DFT results

formula; symmetry; system; method; VBM depth below vacuum [eV]
(10-11) Ba3O2S surface; No. 164; terminated by half a layer of S over Ba, from the bulk band edges; r²SCAN; 4.36
(0001) K3P surface; No. 194; terminated by K over KP, from the bulk band edges; HSE; 2.28
(010) Ag(AsF6)F surface; No. 62; terminated by 2 F over AgAsF3, from the bulk band edges; r²SCAN; 9.08
(10-2) C6H6O4 surface; No. 11; terminated by half a layer of H over H (out of CH), C (out of C2O), O (out of H2O), O (out of C2H2O), C2H2 (out of C2H2O), 2 H (out of H2O), CO (out of C2O), C (out of CH), CO, half a layer of H and CO, from the bulk band edges; HSE; 7.88
(110) HfGe2O6 surface; No. 15; terminated by O over O and Hf, from the bulk band edges; HSE; 8.44
(001) IrF4 surface; No. 43; terminated by 2 F over IrF2, from the bulk band edges; HSE; 10.58
NbV3O10; P-4m2; (102) surface, ending in O (out of VO) over O (out of NbO3), half a plane of O, VO2 (out of VO3), V and VO, from the bulk band edges; r2SCAN+rVV10; 8.00
(01-12) NiPdO3 surface; No. 148; terminated by 2 O over Ni, from the bulk band edges; HSE; 7.22
(110) Ba4TiP4 surface; No. 218; terminated by Ba (out of BaP) over P, Ba, Ba2TiP2, P, Ba, P, BaP, TiP, Ba, BaP and BaP, from the bulk band edges; HSE; 2.73
(100) Sr2CeO4 surface; No. 55; terminated by O over O and Sr, from the bulk band edges; r²SCAN; 5.41
(011) LaY2TaO7 surface; No. 63; terminated by O over 2 O, from the bulk band edges; r²SCAN; 6.33
(11-1) NiSb2F12 surface; No. 2; terminated by 2 F over 4 F, from the bulk band edges; r2SCAN+U+rVV10; 10.41
(110) ordered AgAlTe0.5Se1.5 surface; No. 5; terminated by Ag over Se, from the bulk band edges; r2SCAN+rVV10; 5.60
KCeSiS4; P21/m; (010) surface, ending in half a plane of S over KCeSiS2, from the bulk band edges; r2SCAN+rVV10; 4.85
(001) Sr2CoN2 surface; No. 139; terminated by Sr over N, from the bulk band edges; r²SCAN; 2.27
BaAg2Te2; Pnma; (001) surface, ending in Te over Ag, from the bulk band edges; r2SCAN+rVV10; 5.11